DFT results

The reaction Si-CH3 + H2S → Si-SH + CH4 of one molecule with one Si-CH3 bond in amorphous hydrogenated silicon carbonitride (a-SiCN:H) containing 39 at.% hydrogen (Si36N22C28H54 model) (one bond picked for low TS energy, initial length 1.87 Å, attacked Si coordination: 1 N + 3 C, leaving C coordination: 3 H + 1 Si (111°, 111°, 112° to the bond), values for the product) was studied in r2SCAN+rVV10 (remark: the glass is a bond-switching model), where its distance between the attacked Si and the S of the molecule equals 2.18 Å.